Calculated properties

Al3 Ga2 In1 P6 in Pm was studied in r2SCAN, where its density equals 3.393 g/cm³, its mean distance to the nearest neighbour equals 2.375 Å, its lattice constant a equals 6.782 Å, its lattice constant b equals 3.917 Å, its lattice constant c equals 9.601 Å and its β of the conventional cell equals 90.01 °.

Within MACE-MPA-0 (machine-learned potential), Fe3BiO8 in R-3m (remark: doubtful: it relaxed to a cell whose proportions differ from the given one's by over 8%) is found to have an elastic constant C11 of 12.63 GPa, an elastic constant C12 of 125.5 GPa, an elastic constant C13 of 19.37 GPa, an elastic constant C33 of 134.6 GPa and an elastic constant C44 of -10.94 GPa.

Within PBEsol, Fe1 Ni2 Pt1 in Pmmm (same cell size and shape as MnFeNi2) is found to have a density of states within about 0.4 eV of the Fermi level of 1.407 states/eV per atom and a largest spin moment on one atom of 2.352 μB.

Within PBE, Rb4ZrSe4 in P-43m (-2% biaxial strain in the (110) plane) (remark: doubtful) is found to have a mean electron effective mass of 1.02 m_e.

Within PBE, Al2 Co1 Cu1 in P4/mmm (uniaxial [001] strain of +3%, laterally clamped) is found to have a density of states within about 0.2 eV of the Fermi level of 0.369 states/eV per atom, a mean Fermi velocity of 5.653 10⁵ m/s, a spin polarisation near the Fermi level of 4.41 %, a largest spin moment on one atom of 0.512 μB, an energy relative to the unstrained cell of 5.180 meV/atom and a uniaxial stress, positive in tension of 4.442 GPa.

Within PBEsol, Hg1 K1 in P-1 (ε_biax = -1.5% in the (001) plane) is found to have a density of states within about 0.2 eV of the Fermi level of 0.450 states/eV per atom, an energy relative to the unstrained cell of 1.029 meV/atom and a mean in-plane stress, positive in tension of -0.312 GPa.

Within PBEsol+SOC, Ag5 Ni4 Sn3 in P3m1 is found to have a density of states within about 0.4 eV of the Fermi level of 0.529 states/eV per atom.

Ba1 Ni1 O3 Sr1 in Imm2 was studied in PBE (remark: doubtful: it includes the strain energy of another functional's geometry), where its formation energy equals -2.01 eV/atom.

Within PBE+D3, diamond (C) (ε_biax = -3% in the (001) plane) is found to have a hole mass (harmonic mean over directions) of 0.330 m_e, an energy relative to the unstrained cell of 39.05 meV/atom and a mean in-plane stress, positive in tension of -38.75 GPa. Experiment gives C (diamond, Fd-3m) a hole mass of 1.1 m_e (single crystal, effective mass from Hall data, natural p-type, Hall measurements).

Ni1 Pd1 Si2 in Pmn21 (+1.2% strain applied along the [010] axis) was studied in PBE, where its density of states within about 0.2 eV of the Fermi level equals 0.258 states/eV per atom.

Within rigid-ion Morse (force field), Ba1 O6 Sr1 Ti2 in Cm (ε_biax = +4.5% in the (001) plane) (remark: doubtful) is found to have an energy relative to the unstrained cell of 32.16 meV/atom and a mean in-plane stress, positive in tension of 8.571 GPa.

Within SCAN, La2WMoN6 in Pmm2 is found to have a volume of 13.6 Å³/atom.